First-principles data

With r²SCAN, we obtain for a Zn atom (neighbours O at 1.86, 1.94, 2.19 and 2.26 Å; nearest metal Zn at 2.84 Å; 2.59 Å from the defect) at interstitial H (charge +1; as a hydroxyl; nearest metals Zn at 2.5 Å, Ga at 2.5 Å, Zn at 2.5 Å, Zn at 2.6 Å and Zn at 2.7 Å) in amorphous gallium zinc oxide with an atomic Ga:Zn ratio of 1:5 (remark: such values missed their lab check; a learned potential made the glass) an electric quadrupole interaction constant C_Q(⁶⁷Zn) of -38.6 MHz and a quadrupolar asymmetry parameter η<sub>Q</sub> of 0.85.

With HSE06 on r2SCAN geometries, we obtain for a Zn atom (neighbours O at 1.90, 1.96 and 2.00 Å; H at 1.67 Å; nearest metal Zn at 3.01 Å; 1.67 Å from the defect) at interstitial H (charge -1; as H on metal; nearest metals Zn at 1.7 Å, Zn at 1.8 Å, Zn at 2.7 Å, Zn at 3.0 Å and Zn at 3.3 Å) in amorphous gallium zinc oxide with an atomic Ga:Zn ratio of 1:2 (remark: such values missed their lab check; a learned potential made the glass; usually not the lowest form at this charge; includes a lasting rearrangement of the glass) an electric quadrupole interaction constant C_Q(⁶⁷Zn) of -11.0 MHz and a quadrupolar asymmetry parameter η<sub>Q</sub> of 0.82.

With LAK on r2SCAN geometries, we obtain for a Zn atom (bonded to 4 O; 3.45 Å from the defect) at an O vacancy holding two H (charge 0; as two H on metals; the missing O was bonded to 3 In and 1 Zn; nearest metals Zn at 2.3 Å, In at 2.3 Å, In at 2.4 Å, In at 2.5 Å and In at 3.0 Å) in a-In–Ga–Zn–O with cation ratio In:Ga:Zn = 1:3:6 (remark: such values missed their lab check; a learned potential made the glass; the sign means little, as η is near 1) an electric quadrupole interaction constant C_Q(⁶⁷Zn) of -19.4 MHz.

With HSE06 on r2SCAN geometries, we obtain for a Zn atom (bonded to 4 O; to 5 O without the defect; 3.34 Å from the defect) at interstitial H (charge -1; as H on metal; nearest metals Zn at 1.7 Å, In at 2.1 Å, In at 3.0 Å, Zn at 3.3 Å and In at 3.9 Å) in amorphous In-Zn oxide (In:Zn = 2:1) (remark: such values missed their lab check; a learned potential made the glass; usually not the lowest form at this charge) an electric quadrupole interaction constant C_Q(⁶⁷Zn) of 27.7 MHz.

With r²SCAN, we obtain for a Zn atom (neighbours O at 1.95, 1.96 and 2.03 Å; H at 1.60 Å; nearest metal Zn at 2.69 Å; 1.6 Å from the defect) at interstitial H (charge -1; as H on metal; nearest metals Zn at 1.6 Å, In at 1.8 Å, Zn at 2.4 Å, Zn at 2.9 Å and Zn at 3.1 Å) in amorphous indium zinc oxide with an atomic In:Zn ratio of 1:2 (remark: such values missed their lab check; a learned potential made the glass; usually not the lowest form at this charge) an electric quadrupole interaction constant C_Q(⁶⁷Zn) of -14.6 MHz and a quadrupolar asymmetry parameter η<sub>Q</sub> of 0.52.

With LAK on r2SCAN geometries, we obtain for a Zn atom (bonded to 4 O; 2.91 Å from the defect) at an O vacancy with one H 3.6 Å away (charge -1; as H on metal; the missing O was bonded to 1 Ga and 3 Zn; the metals nearest to the vacant site are Zn at 1.2 Å, Ga at 1.6 Å, Zn at 2.4 Å, Ga at 3.0 Å and Ga at 3.5 Å) in amorphous In-Ga-Zn oxide (In:Ga:Zn = 1:3:2) (remark: such values missed their lab check; a learned potential made the glass; metals trap two of the electrons, and in HSE06 such forms are almost never as stable as charge +1) an electric quadrupole interaction constant C_Q(⁶⁷Zn) of 49.0 MHz.

With HSE06 on r2SCAN geometries, we obtain for a Zn atom (bonded to 4 O; to 5 O without the defect; 3.46 Å from the defect) at an O vacancy holding one H (charge -1; as H on metal; the missing O was bonded to 1 In, 1 Ga and 2 Zn; nearest metals Ga at 1.8 Å, Zn at 2.1 Å, In at 2.4 Å, Zn at 2.7 Å and Ga at 3.2 Å) in a-In–Ga–Zn–O with cation ratio In:Ga:Zn = 3:2:1 (remark: such values missed their lab check; a learned potential made the glass; it may ionize in a larger cell; metals trap two of the electrons, and in HSE06 such forms are almost never as stable as charge +1) an electric quadrupole interaction constant C_Q(⁶⁷Zn) of 26.0 MHz.

Calculations on a Zn atom (bonded to 4 O; 2.51 Å from the defect) at interstitial H (charge +1; as a hydroxyl; nearest metals Zn at 2.5 Å, Zn at 2.5 Å, Zn at 2.5 Å, Zn at 2.6 Å and Zn at 2.8 Å) in a-In–Ga–Zn–O with cation ratio In:Ga:Zn = 5:1:6 with LAK on r2SCAN geometries (remark: such values missed their lab check; a learned potential made the glass; includes a lasting rearrangement of the glass) yield an electric quadrupole interaction constant C_Q(⁶⁷Zn) of 18.8 MHz.

Calculations on a Zn atom (bonded to 4 O; 3.75 Å from the defect) at interstitial H (charge -1; as a hydroxyl; nearest metals Zn at 2.3 Å, Zn at 2.5 Å, Zn at 2.5 Å, Zn at 2.5 Å and In at 2.8 Å) in amorphous In-Zn oxide (In:Zn = 1:5) with r²SCAN (remark: such values missed their lab check; a learned potential made the glass; it may ionize in a larger cell; metals trap two of the electrons, and in HSE06 such forms are almost never as stable as charge +1; includes a lasting rearrangement of the glass) yield an electric quadrupole interaction constant C_Q(⁶⁷Zn) of -12.1 MHz and a quadrupolar asymmetry parameter η<sub>Q</sub> of 0.39.

With HSE06 on r2SCAN geometries, we obtain for a Zn atom (bonded to 4 O; 2.47 Å from the defect) at interstitial H (charge +1; as a hydroxyl; nearest metals Zn at 2.4 Å, Zn at 2.4 Å, Zn at 2.5 Å, Zn at 2.5 Å and In at 3.0 Å) in amorphous indium zinc oxide with an atomic In:Zn ratio of 1:3 (remark: such values missed their lab check; a learned potential made the glass; includes a lasting rearrangement of the glass) an electric quadrupole interaction constant C_Q(⁶⁷Zn) of 33.4 MHz.

Calculations on a Zn atom (bonded to 4 O; 3.05 Å from the defect) (the lower in coupling of 2 such) at interstitial H (charge +1; as a hydroxyl; nearest metals In at 2.6 Å, In at 2.7 Å, In at 2.8 Å, Zn at 3.0 Å and In at 3.1 Å) in amorphous indium zinc oxide with an atomic In:Zn ratio of 1:1 with r²SCAN (remark: such values missed their lab check; a learned potential made the glass) yield an electric quadrupole interaction constant C_Q(⁶⁷Zn) of -28.2 MHz and a quadrupolar asymmetry parameter η<sub>Q</sub> of 0.24.

Calculations on a Zn atom (bonded to 4 O; 3.25 Å from the defect) at an O vacancy holding one H (charge +1; as H on metal; the missing O was bonded to 2 Ga and 2 Zn; nearest metals Ga at 2.2 Å, Zn at 2.4 Å, Ga at 2.4 Å, Zn at 2.6 Å and Ga at 3.5 Å) in amorphous gallium zinc oxide with an atomic Ga:Zn ratio of 2:1 with r²SCAN (remark: such values missed their lab check; a learned potential made the glass) yield an electric quadrupole interaction constant C_Q(⁶⁷Zn) of -24.2 MHz and a quadrupolar asymmetry parameter η<sub>Q</sub> of 0.31.